First-principles data

formula	symmetry	system	functional	magnetic moment on the Co atom [μB]
Ir	Fm-3m, No. 225	foreign Co atom on the (111) crystal face, Co substituting for an edge Ir atom of the close-packed B-type step (triangular microfacet) on unreconstructed vicinal (332), terrace width 12.5 Å, one Co per 8.1 Å of step	RPBE on rescaled PBEsol geometries	1.8
Cu	Fm-3m, No. 225	foreign Co atom on the (111) crystal face, unreconstructed vicinal (557), A-type steps, 12.4 Å terraces, Co substituting for a surface-layer Cu atom at the step foot, one per 7.6 Å of step length	LDA on rescaled PBEsol geometries	1.0